First-principles data

Ba3TiSn2O9 (barium titanium tin oxide) (space group P-3m1), at 600 K by DFT (r2SCAN) -> frequency at 50% cumulative lattice thermal conductivity 64 1/cm, frequency at 90% cumulative lattice thermal conductivity 235 1/cm
PdSnF6 (palladium tin fluoride) (space group P-31c), at 600 K by DFT (r2SCAN) -> frequency at 50% cumulative lattice thermal conductivity 46 1/cm, frequency at 90% cumulative lattice thermal conductivity 129 1/cm
Ba2Gd(CO3)2F3 (space group Pbcn), at 300 K by DFT (r2SCAN) -> frequency at 50% cumulative lattice thermal conductivity 39 1/cm, frequency at 90% cumulative lattice thermal conductivity 92 1/cm
Na2Si2O5 (space group P21/c), at 300 K by DFT (r2SCAN) -> frequency at 50% cumulative lattice thermal conductivity 66 1/cm, frequency at 90% cumulative lattice thermal conductivity 412 1/cm
SrSi6N8 (space group Imm2), at 300 K by DFT (r2SCAN) -> frequency at 50% cumulative lattice thermal conductivity 188 1/cm, frequency at 90% cumulative lattice thermal conductivity 421 1/cm
L12 VPd3, at 300 K by DFT (r2SCAN) -> frequency at 50% cumulative lattice thermal conductivity 88 1/cm, frequency at 90% cumulative lattice thermal conductivity 156 1/cm
orthorhombic SiP2 (space group Pnma), at 600 K by r²SCAN+rVV10 -> frequency at 50% cumulative lattice thermal conductivity 83 1/cm, frequency at 90% cumulative lattice thermal conductivity 191 1/cm
Sr2MnS3 (space group Pnma), at 600 K by DFT (r2SCAN) -> frequency at 50% cumulative lattice thermal conductivity 50 1/cm, frequency at 90% cumulative lattice thermal conductivity 123 1/cm
SbOF3 (space group P212121), at 300 K by DFT (r2SCAN) -> frequency at 50% cumulative lattice thermal conductivity 43 1/cm, frequency at 90% cumulative lattice thermal conductivity 201 1/cm
BiAlS3 (space group P21/c), at 600 K by r²SCAN+rVV10 -> frequency at 50% cumulative lattice thermal conductivity 29 1/cm, frequency at 90% cumulative lattice thermal conductivity 130 1/cm
SrMgH4 (space group Cmc21), at 300 K by DFT (r2SCAN) -> frequency at 50% cumulative lattice thermal conductivity 55 1/cm, frequency at 90% cumulative lattice thermal conductivity 247 1/cm
BaCaZnSb2 (space group Cmc21), at 300 K by r²SCAN+rVV10 -> frequency at 50% cumulative lattice thermal conductivity 43 1/cm, frequency at 90% cumulative lattice thermal conductivity 110 1/cm